Computed values

PBEsol gives MnFe₂Co₃Si₆ (C2/m) an energy of mixing ΔE_mix (reference states: MnCoSi₂ and FeCoSi₂, both in space group P4/mmm) of -1.160 meV per atom, a Voigt-Reuss-Hill Poisson ratio ν_VRH of 0.354, a longitudinal wave velocity of the polycrystalline aggregate of 7.138 km s⁻¹, a transverse elastic wave velocity in the polycrystal of 3.397 km s⁻¹ and an elastic-constant Debye temperature TD of 522.1 K.